Simulation summary

Within HSE06, the (010) facet of scandium aluminum niobium oxide Sc2AlNbO7 (No. 8) (4.4 Å thin film) is found to have a calculated Eg (direct) of 5.057 eV.
The (11-20) surface of KBaBi (P63/mmc) (12.1 Å film) was studied in r2SCAN, where its calculated Eg (direct) equals 0.254 eV.
Within PBEsol, the (100) surface of Zn2TaN3 (Cmc21) (14.6 Å film) is found to have a calculated Eg (direct) of 2.351 eV.
An atomically thin sheet of S4 Se2 Ti1 Zr2 (No. 8) (1-layer) was studied in HSE06+D3(BJ), where its calculated Eg (direct) equals 1.376 eV.
The (10-10) surface of TiSiO4 (P63mc) (4.8 Å film) was studied in LDA, where its calculated Eg (direct) equals 0.916 eV.
Within PBEsol, the (010) surface of Tl2HfSe3 (P21/m) (5.9 Å film) is found to have a calculated Eg (direct) of 1.260 eV.
Within HISS, the (001) facet of tin sulfide SnS (No. 19) (19.4 Å thin film) is found to have a calculated Eg (direct) of 1.189 eV. Experiment gives bulk SnS (α, orthorhombic) a smallest direct gap of 1.3 eV.
KCdAs (P4/nmm) was studied in HSE06, where its calculated Eg (direct) equals 0.832 eV.
Within HSE06, the (100) facet of rubidium lithium fluoride RbLi2F3 (No. 71) (7.7 Å thin film) is found to have a calculated Eg (direct) of 7.585 eV.
Within GW (G0W0 from r2SCAN), Ca2 H1 N1 (No. 166) is found to have a calculated Eg (direct) of 2.999 eV.
Within HSEsol, Al3 As1 P1 Sb1 (No. 20) is found to have a calculated Eg (direct) of 1.760 eV.
Within HSE06, the potassium sodium iodide K2NaI3 (No. 71) is found to have a calculated Eg (direct) of 4.675 eV.